| Crystal | System | Functional | Result |
|---|---|---|---|
| clean Si(001)-(2×1) surface | neutral Sb atom on Si's site, 2.36 nm² surface cell | r2SCAN+rVV10 | mean Sb–host bond length with Sb in the top atomic layer 2.63 Å; avg. Sb-host bond length (Sb in atomic layer 2) 2.59 Å; mean length of the Sb atom's bonds to the host (in the third atomic layer (between the dimer rows)) 2.59 Å; mean length of the Sb atom's bonds to the host (in the third atomic layer (under a dimer row)) 2.78 Å; mean length of the Sb atom's bonds to the host (in the fourth atomic layer (between the dimer rows)) 2.59 Å; mean length of the Sb atom's bonds to the host (in the fourth atomic layer (under a dimer row)) 2.56 Å |
| clean Si(001)-2×1, with its top layer of Ge | neutral Sb atom on Si's site, 2.36 nm² cell | r2SCAN+rVV10 | mean length of the Sb atom's bonds to the host (in the ninth atomic layer) 2.55 Å |